Calculated properties

crystal  symmetry  theory  bulk modulus K [GPa]
V₈CrMo  C2/m, No. 12  DFT-PBEsol  213